[r2SCAN+rVV10] BaSnF6 (R-3): net magnetic moment μ = 0.00 Bohr magnetons per atom
[r2SCAN+rVV10] (11-21)-oriented hexagonal BaAg3Zn2 surface (No. 191): surface energy per unit area = 0.90 J/m^2
[r2SCAN+rVV10] monoclinic trizinc diantimonide (Zn3Sb2) (No. 12): D_calc = 5.91 g/cc, energy relative to competing phases = 23 meV per atom, cohesive energy (E_coh) = 2.15 eV/atom, DOS(EF) = 0.01 per eV per atom [measured: Zn3Sb2 (phase not stated): density = 6.327 g/cm³ (specific gravity)]
[r2SCAN+rVV10] NiIn3 (Pnma): D_calc = 8.53 g/cc, energy relative to competing phases = 47 meV per atom, cohesive energy (E_coh) = 3.32 eV/atom, DOS(EF) = 0.34 per eV per atom
[DFT (r2SCAN)] (2 1 2)-oriented tetragonal Cu2PtGa surface (No. 123): surface energy per unit area = 1.41 J/m^2
[r2SCAN+rVV10] triclinic Ti11O18 (No. 1) (remark: the magnetic order is undecided): net magnetic moment μ = 0.01 Bohr magnetons per atom
[DFT (r2SCAN)] orthorhombic MgZrIn (No. 38): E_form = -0.30 eV/atom
[DFT (r2SCAN)] (1 0 1)-oriented orthorhombic DyIrGe surface (No. 62) (remark: on (101), C next to Dy, H to Dy and Ir): r2SCAN E_act for CH4_ads dissociation = 0.77 eV, DFT-r2SCAN reaction barrier for CH4 dissociation starting from the free molecule and clean surface = 0.527 eV, EFS(CH4 dissociation, adjacent fragments, r²SCAN) = -0.54 eV, CH4 dissociation TS energy (r2SCAN) = 0.53 eV
[r2SCAN0] cubic Ca26HgO27 (No. 225): volume per atom = 13.7 Å^3/atom
[RPA, on RPBE's structures] (0 1 1)-oriented orthorhombic palladium monogermanide surface: RPA adsorption energy of H = -0.15 eV
[RPBE] B2 RuGa (Pm-3m), (110) surface: RPBE molecular adsorption energy of N2 = -0.55 eV
[DFT (r2SCAN)] Ag16Ta15MoO48 (P1), (1-12) surface: surface energy per unit area = 1.22 J/m^2
[DFT (r2SCAN)] CaBi4O9 (P2/c), (010) surface: surface energy per unit area = 0.59 J/m^2
[DFT (r2SCAN)] orthorhombic Fe3Co3Ga2 (No. 47): volume per atom = 11.7 Å^3/atom
[DFT (r2SCAN)] HfGa (Pbcm), (120) surface: surface energy per unit area = 1.89 J/m^2
[DFT (r2SCAN)] hexagonal Nd5Ge3O (No. 193) (remark: 4f moments left out): net magnetic moment μ = 0.00 Bohr magnetons per atom